First-principles data

Crystal & Case & Method & Remark & Highest hydrogen mode frequency, harmonic [cm⁻¹] & Q$_{B}$(H) [e] \\
\hline
interstitial H in amorphous InGaZnO4 (cooled at 3 K/ps) & charge -1, with H bonded to Zn at 1.59 Å, Ga at 1.74 Å, and 2.36 Å from the nearest O & DFT-r2SCAN & a learned potential made the glass; this method's wavenumbers just missed their lab check & 1904 & -0.45 \\